Computed values

At the r²SCAN level, a neutral missing nitrogen atom (VN) in Ti26Ta3Nb3N32 in R3m shows a change in net spin moment caused by a single vacancy of 0.00 μ_B.
According to r²SCAN, a neutral O vacancy in Y2WO6 in P2/c has a change in net spin moment caused by a single vacancy of 0.00 μ_B.
At the r2SCAN+U level, a neutral missing nickel atom (VNi) in NiFeAs4O8 in P-4b2 shows a change in net spin moment caused by a single vacancy of 0.00 μ_B.
According to r²SCAN, a neutral missing copper atom (VCu) in CuAu4 in R-3m has a change in net spin moment caused by a single vacancy of 0.00 μ_B.
At the r²SCAN level, a neutral O vacancy in NaSr2IrO6 in P21/c shows a change in net spin moment caused by a single vacancy of 0.07 μ_B.
According to r²SCAN, a neutral missing nitrogen atom (VN) in TiSi2N4 in P63/mmc has a change in net spin moment caused by a single vacancy of 3 μ_B.
According to r²SCAN, a neutral missing iron atom (VFe) in Ti3Fe2Co4GaGe2 in P3m1 has a change in net spin moment caused by a single vacancy of 1.55 μ_B.
According to r2SCAN+rVV10, a neutral S vacancy in La3BiO2S4 in P21/m has a change in net spin moment caused by a single vacancy of 0.00 μ_B.
According to r2SCANh, a neutral missing selenium atom (VSe) in Na3LiW4Mo2Se8 in P-1 has a change in net spin moment caused by a single vacancy of 0.00 μ_B.
At the r²SCAN level, a neutral missing copper atom (VCu) in LaCu3Ga2Rh2O12 in Pn-3 shows a change in net spin moment caused by a single vacancy of 2.97 μ_B.
At the r²SCAN level, a neutral missing nitrogen atom (VN) in Zr2Re7N14 in Cmcm shows a change in net spin moment caused by a single vacancy of 0.92 μ_B.
According to r²SCAN, a neutral Nd vacancy in Nd2O2(CO3) in Cmcm (remark: 4f moments left out) has a change in net spin moment caused by a single vacancy of 3 μ_B.
At the r²SCAN level, a neutral O vacancy in NaAg3O4 in Pm-3n shows a change in net spin moment caused by a single vacancy of 0.00 μ_B.
At the r²SCAN level, a neutral missing rhodium atom (VRh) in Gd7Rh17 in P-43m shows a change in net spin moment caused by a single vacancy of 0.81 μ_B.
According to r2SCAN+rVV10, a neutral Ba vacancy in Ba3BiO5 in C2/m has a change in net spin moment caused by a single vacancy of 0.00 μ_B.
At the r²SCAN level, a neutral missing oxygen atom (VO) in Ni7Ti9O24 in R3 shows a change in net spin moment caused by a single vacancy of 0.00 μ_B.